Calculated properties

Formula & Case & Theory & Remark & Shortest edge of the pseudocubic cell [Å] & Middle edge of the pseudocubic cell [Å] & Longest edge of the pseudocubic cell [Å] \\
\hline
antipolar o-ZrO₂ (Pbca) with 6.25% Ga cation substitution compensated by 1.56% vacancies on the O sublattice & lattice-matched to the polar phase's (111) plane under +2% biaxial strain, own minimum-energy orientation, cation disorder from a single Zr₃₀Ga₂O₆₃ SQS & DFT-PBEsol & not checked against measurements & 5.060 & 5.110 & 5.267 \\